| crystal | space group | method | result |
|---|---|---|---|
| Mn3Co2 | C2/c | PBEsol | near-Fermi-level density of states (DOS, window half-width ≈ 0.2 eV) 1.350 states/eV per atom; G_VRH 166.7 GPa; VRH-averaged elastic modulus E 424.0 GPa; Poisson's ratio νH in the Hill approximation 0.272; vL (polycrystal) 7.554 km s⁻¹; aggregate shear-wave velocity VS 4.230 km s⁻¹ |
| Y6FeBi2 | P-62m | r2SCAN | near-Fermi-level density of states (DOS, window half-width ≈ 0.2 eV) 0.871 states/eV per atom; maximum spin magnetic moment on a single atom 2.710 μB |